First-principles data

r2SCAN+rVV10 run on In1 La1 S3 Se1 Sr1 (Pnma, No. 62) finished: elastic shear modulus = 31 GPa, Young's modulus E = 80 GPa
DFT-r2SCAN run on Pt2GaGeSe8 (P2/m) finished: elastic shear modulus = 22 GPa, Young's modulus E = 56 GPa